DFT results

| formula | case | theory | d_av(Pd–O_carboxyl) [angstrom] | ⟨r(Pd–N_amine)⟩ [angstrom] | number of solute–outer water hydrogen bonds with the solute as donor | number of HOH···solute hydrogen bonds from the outer waters |
|---|---|---|---|---|---|---|
| aqueous [Pd(C₂H₄NO₂)₂] complex | square planar, singlet, ligand bound by 2 amine N and 2 carboxyl O; ligand, in any protonation state: glycinate | B3LYP-D4/C-PCM with 12 explicit outer waters | 2.022 | 2.053 | 3 | 6 |